Crystal & Symmetry & Case & Method & Remark & Highest zone-center phonon [cm⁻¹] \\
\hline
La2Sc3P4As & Imm2 & +1.6% biaxial strain in the (010) plane & r2SCAN & without LO-TO splitting & 315 \\
CaS$_3$ & Aea2, orthorhombic & - & r2SCAN & without LO-TO splitting & 494 \\